Computed values

evGW0@r2SCAN run on Zr2Rh2AsP (P-4m2) finished: calculated band gap = 1.86 eV